According to r2SCAN, RbGdBeF6 [#11] has an energy above hull of 0.0 meV/atom, a cohesive energy of 5.39 eV/atom and a density of 4.78 g/cm³.
At the r2SCAN level, CoZn7 [#225] shows an absorption of a small sphere in water (400 to 700 nm) of 9.6 μm²/μm³ and an absorption of a small sphere in water (700 to 1350 nm) of 3.8 μm²/μm³.